bare Si(100), with buckled dimers (p(2×2)), etch step CH3Cl(g) → CH3 (on 1 Si) + Cl (on 1 Si) (CH3Cl breaking its C-Cl bond), 1.18 nm² cell by HSE06-D3(BJ)//r²SCAN+rVV10 (remark: not checked against measurements) → activation barrier (from the adsorbed state) 0.25 eV, transition-state energy (relative to the separated reactants) -0.45 eV, reverse barrier 2.77 eV